At the VASP (LDA) level, P-doped Si (30 nm, 1×10²¹ cm⁻³) on B-doped Si (1×10¹⁷ cm⁻³) annealed for 0.0025 s at 1250 °C shows a distance the dopant is driven in of 10.8 nm, an electrical sheet resistance of 141 Ω/sq, a junction slope of 0.931 nm/decade and a surface active concentration C$_{act}$ of 44.4 10¹⁹ cm⁻³.